Computed values

1. a (111) superlattice of rock-salt SrO and BaO, 1 and 1 cation planes in turn, stress-free, space group R-3m, pseudocubic axes a ≤ b ≤ c, single domain at 0 K and fixed strain: r2SCAN+rVV10 with PBEsol's Born charges and ε∞ (remark: not checked against measurements) static relative permittivity ε_r (lowest principal value) 27.2, second-largest principal static dielectric constant 28.4, largest principal zero-frequency dielectric constant 28.4
2. a (001) superlattice of perovskite SrTiO3 and BaTiO3, 2 and 2 cation planes in turn, stress-free, space group Cm, pseudocubic axes a ≤ b, single domain at 0 K and fixed strain: LDA (remark: the same calculation in r2SCAN+rVV10 missed its lab check; functionals disagree over twofold along one direction; the cell is polar, so this may be a frozen ferroelectric's response; its symmetry isn't settled; omits the quantum motion that keeps real SrTiO3 non-polar) static relative permittivity ε_r (lowest principal value) 118, second-largest principal static dielectric constant 227, largest principal zero-frequency dielectric constant 266
3. CaTiO₃ with the perovskite structure, (111) film at -2% biaxial strain, space group P21/c, pseudocubic axes a ≤ b ≤ c, single domain at 0 K and fixed strain: PBEsol (remark: the same calculation in r2SCAN+rVV10 missed its lab check; r2SCAN+rVV10 overestimates undoped CaTiO3's permittivity) static relative permittivity ε_r (lowest principal value) 119, second-largest principal static dielectric constant 275, largest principal zero-frequency dielectric constant 287
4. Zr-substituted perovskite SrTiO₃ (1 Zr on Ti sites per 4 formula units), (110) film at +2% biaxial strain, space group P1, pseudocubic axes a ≤ b, single domain at 0 K and fixed strain: PBEsol (remark: the same calculation in r2SCAN+rVV10 missed its lab check; a very soft mode makes the permittivity uncertain normal to the film; for one orientation of the dopants; the cell is polar, so this may be a frozen ferroelectric's response; omits the quantum motion that keeps real SrTiO3 non-polar) static relative permittivity ε_r (lowest principal value) 49.2, second-largest principal static dielectric constant 72.5, largest principal zero-frequency dielectric constant 105
5. rs-MgO (16-f.u. supercell, 1 Mg replaced with Be), (111) film at +1% biaxial strain, space group Cm, pseudocubic axes a ≤ b ≤ c, single domain at 0 K and fixed strain: r2SCAN+rVV10 with PBEsol's Born charges and ε∞ (remark: this method missed its lab check; r2SCAN+rVV10 misses the rise in permittivity seen in real (Be,Mg)O films) static relative permittivity ε_r (lowest principal value) 9.86, second-largest principal static dielectric constant 9.98, largest principal zero-frequency dielectric constant 10.4
6. SrTiO₃ with the perovskite structure, (001) film at -0.5% biaxial strain, space group I4cm, pseudocubic axes a ≤ b, single domain at 0 K and fixed strain: r2SCAN+rVV10 with PBEsol's Born charges and ε∞ (remark: this method missed its lab check; functionals disagree over twofold along one direction; functionals disagree on whether it's polar; the cell is polar, so this may be a frozen ferroelectric's response; omits the quantum motion that keeps real SrTiO3 non-polar) static relative permittivity ε_r (lowest principal value) 202, second-largest principal static dielectric constant 700, largest principal zero-frequency dielectric constant 700
7. TiO₂ in its rutile form, (101) film at -1% biaxial strain, space group P21/c, the ideal rutile cell's axes, single domain at 0 K and fixed strain: r2SCAN+rVV10 with PBEsol's Born charges and ε∞ (remark: this method missed its lab check; functionals disagree over twofold along one direction; undoped rutile TiO2 comes out much too soft) static relative permittivity ε_r (lowest principal value) 189, second-largest principal static dielectric constant 193, largest principal zero-frequency dielectric constant 329
8. Y/Al co-doped CaTiO₃ perovskite (6 Y replacing Ca and 6 Al replacing Ti per 8 f.u.), one quasi-random cell, stress-free, space group Pm, pseudocubic axes a ≤ b ≤ c, single domain at 0 K and fixed strain: PBEsol (remark: the same calculation in r2SCAN+rVV10 missed its lab check; the perovskite cell's tilts and polarity may come from its cation order; r2SCAN+rVV10 overestimates undoped CaTiO3's permittivity) static relative permittivity ε_r (lowest principal value) 19.7, second-largest principal static dielectric constant 22.2, largest principal zero-frequency dielectric constant 25.5